{"formula": "PdNbTi2(110) slab", "sg": "#123", "case": "4.5 Å film", "xc": "DFT-r2SCAN", "mean distance to the nearest neighbour [Å]": 2.608, "distance between the film's outermost nuclei [Å]": 2.244, "shortest distance between two atoms [Å]": 2.606}
{"formula": "Ta2Pd", "sg": "Fmmm", "case": "(001) surface, 12.8 Å film", "xc": "DFT-r2SCAN", "density of states within about 0.2 eV of the Fermi level [states/eV per atom]": 0.945}
{"formula": "Ni3Pt3Fe(11-20) slab", "sg": "#160", "case": "4.0 Å film", "xc": "DFT-PBEsol", "work function [eV]": 4.97}
{"formula": "CrCuMn2O4F4", "sg": "Immm", "xc": "DFT-HSE06", "remark": "doubtful: it includes the strain energy of another functional's geometry", "energy of formation [eV/atom]": -1.95}